Q: What does RPBE on rescaled rev-vdW-DF2 geometries give for Si/Ti-terminated TiSi(210) with one Ti atom 0.4 Å below the surface replaced by Sc (b < c < a setting) (remark: the same calculation in rev-vdW-DF2 missed its lab check on pure metals)?
A: The Sc-for-Ti substitution energy vs. solid scandium and titanium is -0.23 eV and the segregation energy ΔE_seg referenced to a like site 5.1 Å beneath the surface (negative values favour this site) is -0.48 eV.